Computed values

We ran GGA-PBEsol on the Zr2CoNiSb2(1 1 0) surface (I-42d, tetragonal) (6.4 Å thick film) and found that its work function is 4.08 eV.
We ran r²SCAN on the Ca2Pd3(1 0 0) surface (P4/mbm, tetragonal) (3.5 Å thick film) and found that its mean distance to the nearest neighbour is 2.678 Å, its distance between the film's outermost nuclei is 1.778 Å and its shortest distance between two atoms is 2.580 Å.
When the Sr3Al2Ge4(1 1 0) surface (C2/m, monoclinic) (3.9 Å thick film) is calculated with GGA-PBEsol, the ionization energy is 3.01 eV.
When the CdZn3Se2Te2(0 1 0) surface (Cm, monoclinic) (8.4 Å thick film) is calculated with r2SCAN+D3(BJ), the electron affinity is 3.52 eV.
When Ba2LaRuO6 (R-3, rhombohedral) is calculated with PBEsol+DMFT (remark: not the ground state), the largest lasting moment of a d shell in the paramagnet is 2.407 μB and the largest instantaneous moment of a d shell is 2.717 μB.
When a neutral Ta vacancy in Ta2W3C5 (P-6m2) (40-atom cell, from the pure elements) is calculated with HSE (remark: doubtful: it includes the strain energy of another functional's geometry), the defect formation energy is 4.93 eV.
When Co substituting for Ru (8-fold site) in Y3NbRu4 (P4/mmm) (1 in 16) is calculated with HSE (remark: doubtful: it includes the strain energy of another functional's geometry), the substitution energy is 0.96 eV.
We ran mBEEF on neutral O_{i} in PdAu (C2/m, monoclinic) (36-atom simulation cell) and found that its density of states within about 0.4 eV of the Fermi level is 0.770 states/eV per atom.
When Mo_{V} in VPd3 (Pm-3m, cubic) (doped with 25% molybdenum) is calculated with GGA-PBEsol (remark: doubtful: the average over energy may be far from the value at the Fermi level itself, and can even change the other way), the density of states within about 0.4 eV of the Fermi level is 0.988 states/eV per atom and the spin polarisation near the Fermi level is 72.00 %.
We ran AM05 on the double perovskite Ba2YNbO6(1 1 0) surface (8.9 Å thick film) and found that its electron affinity is 2.61 eV.
We ran r²SCAN on the RuPt2Ni2Al5(1 1 0) surface (P4mm, tetragonal) (6.4 Å thick film) and found that its surface energy is 1.60 J/m2.
When the BaTlAs(11-20) surface (P3m1, trigonal) (6.9 Å thick film) is calculated with MGGAC, the calculated band gap is 1.00 eV.
We ran r²SCAN on Pt2Ni3Sn4 (P3m1) and found that its density of states within about 0.2 eV of the Fermi level is 0.426 states/eV per atom.
We ran WC on Ru_{Nb} in KNbO3 (Amm2, orthorhombic) (sublattice concentration 1/8) (remark: doubtful: it includes the strain energy of another functional's geometry) and found that its substitution energy is 6.90 eV.
We ran HISS on GaAl3B4CN7 (P1) (middle pair) (remark: doubtful: it includes the strain energy of another functional's geometry) and found that its interaction energy of the pair (negative for attraction) is -4.864 eV.
When neutral V_{Te} (site 2 of 3) in HgZn5Te6 (P-4m2, tetragonal) (24-atom simulation cell) is calculated with GGA-PBEsol, the calculated widest gap near the Fermi level is 0.881 eV and the calculated gap between filled and empty levels is 0.881 eV.
When HfAgZn (I4mm) is calculated with HSE, the calculated band gap is 0.00 eV.
We ran PET-OMat-S (machine-learned potential) on the In4AlAs3Sb2(11-20) surface (R3m, rhombohedral) (4.4 Å thick film) and found that its surface energy is 0.32 J/m2.
When the (10-10) surface of MnGe (P6/mmm) (15.9 Å film) is calculated with r²SCAN, the density of states within about 0.2 eV of the Fermi level is 0.397 states/eV per atom, the spin polarisation near the Fermi level is -7.79 % and the largest spin moment on one atom is 3.163 μB.
We ran r²SCAN on the La8AgGa2(0 1 0) surface (C2/m, monoclinic) (7.7 Å thick film) and found that its mean distance to the nearest neighbour is 3.136 Å, its distance between the film's outermost nuclei is 5.389 Å and its shortest distance between two atoms is 3.066 Å.
We ran sX-LDA on CdZn3S3Te (Cm) and found that its calculated widest gap near the Fermi level is 0.826 eV and its calculated gap between filled and empty levels is 0.826 eV.
We ran HSE on MnPd5 (C2/m, monoclinic) (remark: not the ground state) and found that its energy of formation is -0.38 eV/atom.
We ran PBEsol+D3(BJ) on the (010) surface of BeZn3SeTe3 (Cm) (10.3 Å film) and found that its electron affinity is 3.49 eV.
When BaYCo4P4 (P4/mmm, tetragonal) is calculated with HSE (remark: doubtful: the cells may be in different spin or electronic states, so their differences needn't come from the stated change), the density of states within about 0.4 eV of the Fermi level is 0.395 states/eV per atom.